Computed values

RPBE on r²SCAN+rVV10 geometries predicts that one Zr atom on free-standing monolayer 1H-MoSe2 with two neighbouring empty Se columns (remark: not checked against measurements; leaving the opening costs more) has a ΔE‡ for passage through the sheet, relative to the landing site of 0.82 eV.
rev-vdW-DF2 on r²SCAN+rVV10 geometries predicts that one F atom on free-standing graphene with a divacancy rebuilt as three pentagons and three heptagons (remark: r2SCAN+rVV10 missed the one such barrier measured; bonds of the sheet break open; the atom probably desorbs more easily than it passes; partly strain, at r2SCAN+rVV10's lattice constant) has an activation barrier for migration from the landing site through the 2D layer of 4.48 eV.
r²SCAN+rVV10 predicts that Pb single atom + V_S(top) in free-standing 1T-HfS2 monolayer (remark: not checked against measurements) has a penetration barrier from above, relative to the landing site of 4.71 eV and a penetration barrier from below, relative to the landing site of 3.27 eV.
RPBE on r²SCAN+rVV10 geometries gives one Cs atom on free-standing monolayer 1T-HfS2 with two S vacancies, one in each face and as close as they can be (remark: not checked against measurements) a ΔE‡ for passage through the sheet, relative to the landing site of 3.95 eV.
r²SCAN+rVV10 predicts that Sr adatom on freestanding 1H-MoS2 (monolayer) with one Mo atom substituted by Re (remark: not checked against measurements) has a ΔE‡ for passage through the sheet, relative to the landing site of 7.76 eV.
RPBE-D3(0) on r²SCAN+rVV10 geometries gives a single N atom on freestanding graphene with a pore formed by removing one C₆ ring and replacing the 6 edge atoms with O (remark: r2SCAN+rVV10 missed the one such barrier measured; bonds of the sheet break open; only between two bound sites, not for getting free; leaving the opening costs more; partly strain, at r2SCAN+rVV10's lattice constant) an activation barrier for migration from the landing site through the 2D layer of 0.38 eV and an E_pen from the most stable site of 1.49 eV.
r²SCAN+rVV10 predicts that one F atom on free-standing monolayer h-BN with a 21.8° tilt boundary of pentagons and heptagons, with B-B bonds (the relaxed defect's two sides differ, and one is called the upper) (remark: r2SCAN+rVV10 missed the one such barrier measured; bonds of the sheet break open) has a barrier to pass through the sheet from where it lands, from above of 3.33 eV, a barrier to pass through the sheet from where it lands, from below of 2.93 eV, a transition-state energy ETS for penetration (isolated-atom reference) of -0.05 eV, an energy of the penetration transition state referenced to ½ F2 of 0.79 eV and a transition-state energy for passing through, relative to an adatom on the pristine sheet of 1.58 eV.